Computed values

Formula	System	Theory	Remark	Result
Zn(Me-amd) adsorbed on Ir(111)	Me-amd: N,N'-dimethylacetamidinate	RPBE//rev-vdW-DF2	the same calculation in rev-vdW-DF2 missed its lab check; some starts fell apart, so it may be short-lived	formation energy (against Zn(s), CH4(g), NH3(g) and H2(g)) 4.83 eV
substitutional point defect O_N in an unsupported h-BN monolayer	-	dielectric-dependent range-separated hybrid r2SCAN	such values missed their lab check	transition level above valence band (+1/0) 5.17 eV; transition level relative to the vacuum level (+1/0) -2.68 eV
the reaction Al(CH3CH(CH2)CH3)2(Me-amd)* → Al(CH3CH(CH2)CH3)(Me-amd)* + CH3CH(CH2)CH3* on Al/Ni-terminated NiAl(110)	Me-amd: N,N'-dimethylacetamidinate	optB88-vdW//rev-vdW-DF2	this method puts whole depositions too far uphill	reaction energy (each species adsorbed separately) -0.09 eV
hydroxylated α-cristobalite SiO2(101) (single silanols, 4.9 OH/nm²)	surface O atom (bonded to H and Si, and to Hf of the adsorbate; level with the adsorbate-free surface's top heavy atom) beside the adsorbed product of the step O-Hf(NEt2)3* → O-Hf(NEt2)(NEtCHMe)* + HNEt2 (earlier: Hf(NEt2)4 binds at O-H and loses NEt2 as HNEt2), adsorbate coverage of 0.61 per nm²	r2SCAN+rVV10	the product may have lower forms	bond length O-H 0.97 Å; bond length O-Si 1.67 Å; bond length O-Hf (to the adsorbate) 2.27 Å
Zn-site-doped ZnO (P63mc, [Mo]/([Mo]+[Zn]) = 2.78%, N_Mo = 1.2×10²¹ cm⁻³)	periodic impurity array (q = 0), undoped r2SCAN latt. params., site sym. 3m, w/o SOC	r2SCAN	not checked against measurements	dopant scattering potential for electrons (rms matrix element times cell volume, between states 0.60 Å⁻¹ apart and 1.05 eV from the band edge) 16 eV Å³
hydroxylated monoclinic ZrO2 (-111) surface with a bridging OH density of 4.5 nm⁻²	tetrakis(dimethylamido)zirconium adsorbed on a full inhibitor layer of bis(dimethylamino)dimethylsilane (bound by SiMe2(NMe2)2 + H* → SiC4H12N* + C2H7N; 2.3 per nm²), less one molecule per cell,, 1.33 nm² of surface per supercell	transition-state theory on HSE06-D3(BJ)//r2SCAN+rVV10	not checked against measurements; with estimated vibrations	Arrhenius activation energy of molecular desorption (250 °C) 2.09 eV; log10 of the rate constant of molecular desorption in s⁻¹ (150 °C) 0.3; log10 of the rate constant of molecular desorption in s⁻¹ (250 °C) 5.1; log10 of the rate constant of molecular desorption in s⁻¹ (350 °C) 8.3
(001)-oriented freestanding β-Ga2O3 (C2/m) film 6 cation layers thick	indexed on a 12.2 × 3.0 × 5.8 Å cell, 2×1 cell, with 2 × (O replaced by NH) on each face per 37 Å² cell	LDA on r2SCAN+rVV10 geometries	not checked against measurements; sensitive to the arrangement of H	magnitude of the difference between its faces' vacuum levels 0.00 eV
amorphous 1:1:2 indium-gallium-zinc oxide	Zn atom (bonded to 4 O at 1.94 to 2.02 Å), defect-free, melt-quenched sample 3	r2SCAN	such values missed their lab check; a learned potential made the glass	quadrupole coupling C_Q of ⁶⁷Zn -5.7 MHz; field-gradient asymmetry η 0.29